DFT results

harmonic transition-state theory on RPBE//rev-vdW-DF2 predicts that the formation of NH2NH* and H* from N2H4* on the Rh(111) slab with Cp preadsorbed at a surface density of 1.3 nm⁻² (A = 1.57 nm²) (remark: any barrier to entering the layer is left out) has a log10(reaction probability per collision from the gas) at 300 °C, site blocking by the layer ignored of -7.2.